Computed values

A neutral Sr vacancy in Cu$_{4}$SrAs$_{2}$ (P4$_{2}$/mnm, #136) (28-atom supercell, elemental reference states) was studied in HSE06 hybrid DFT (remark: doubtful: it includes the strain energy of another functional's geometry), where its formation energy equals 3.61 eV.

A neutral S vacancy (site 2 of 4) in Zn$_{3}$Mg$_{2}$S$_{4}$Se (Cm, #8) (30-atom supercell, elemental reference states) was studied in HSE06 hybrid DFT, where its formation energy equals 4.08 eV.